Formula, Symmetry, System, Method, Remark, Result
reaction Rh(hfac)(CO)2* + O* → Rh(CO)2* + CF3C(O)2CHC(CF3)O* on Rh(111), -, hfac: hexafluoroacetylacetonate, harmonic transition-state theory on r2SCAN+rVV10//rev-vdW-DF2, "the same calculation in rev-vdW-DF2 missed its lab check on barriers; the saddle is only one stage's, and another may be higher; DFT didn't follow the whole path; the slab's lower magnetic state isn't used", "lg(k_f/s⁻¹) at 200 °C, site-normalised, unit coverages -1.7; lg(k_f/s⁻¹) at 300 °C, site-normalised, unit coverages 0.8; lg(k_f/s⁻¹) at 400 °C, site-normalised, unit coverages 2.5; log10 of the backward rate constant in site⁻¹ s⁻¹ at 300 °C and unit coverages 9.6"
reaction CH2NH2* → CH2* + NH2* on Mo/Si-terminated tetragonal MoSi2(110), -, -, optB88-vdW//rev-vdW-DF2, the same calculation in rev-vdW-DF2 missed its lab check, reaction barrier measured from the adsorbed reactant 1.16 eV
BaZn₅, Cmcm, "r²SCAN geometry, cell setting with c < b < a", PBEsol, -, average Fermi velocity 5.91 ×10⁵ m/s
gas-phase reaction CH3C(CH2)NCH2 → CH3CCH2 + CH2N, -, -, CCSD(T)//PBE0-D3(BJ), not checked against measurements, ΔH_r(T = 298 K) 354.1 kJ mol⁻¹